Simulation summary

Compound, Symmetry, Functional, Bulk modulus K [GPa]
HfTa2N4H2, P-3m1, PBEsol, 109